Calculated properties

cubic In<sub>3</sub>Na [Pm-3m] by DFT (PBEsol) => bulk modulus 35 GPa
orthorhombic Ga<sub>4</sub>Sb<sub>3</sub>As [Amm2], under an applied pressure of 1.5 GPa by DFT (PBE) => volume 27.6 Å³/atom
RuNi2Cu [Cmmm], on the lattice of CoNi2Cu by DFT (PBE) => density of states within about 0.2 eV of the Fermi level 1.229 states/eV per atom, mean Fermi velocity 2.671 10⁵ m/s, largest spin moment on one atom 0.000 μB
VO<sub>2</sub>(B) by DFT (PBE) => density of states within about 0.4 eV of the Fermi level 0.413 states/eV per atom, spin polarisation near the Fermi level 92.28 %, largest spin moment on one atom 0.895 μB
CdI₄Pb [P3m1] by PBE+D3(BJ) => bulk modulus 15 GPa
tetragonal CoMo<sub>3</sub> [P4/mmm] by vdW-DF-C09 => magnetic moment 0.39 μB/atom
In5As2Sb3 [R3m], at 2 GPa by DFT (PBE) => volume 32.3 Å³/atom
PtS<sub>2</sub>, isolated sheet by DFT (r2SCAN) => electron affinity 4.62 eV